1. TaV3Zr4C4N4 in No. 156: r2SCAN (remark: doubtful: it includes the strain energy of another functional's geometry) mixing enthalpy with respect to P3m1 TaZrCN and P3m1 VZrCN -0.294 meV per atom